First-principles data

Crystal & Symmetry & System & Theory & Remark & ⁵⁷Fe hyperfine principal value of smallest magnitude [MHz] & ⁵⁷Fe hyperfine coupling constant A2 (principal values A1, A2, A3 in order of magnitude) [MHz] & Largest-magnitude principal value of the ⁵⁷Fe hyperfine tensor [MHz] & Core polarisation contribution to the ⁵⁷Fe Fermi contact coupling [MHz] \\
\hline
monoclinic ZrO₂ & #14 & iron-on-zirconium substitution, charge -1, spin 5/2, about C1 symmetry, nucleus: Fe with 6 O at 1.96 to 2.34 Å, part of the defect and with the most spin & HSE & transition-metal guests' couplings missed their lab check; the orbital term is left out, and may be large & -20.9 & -21.2 & -21.3 & -30.0 \\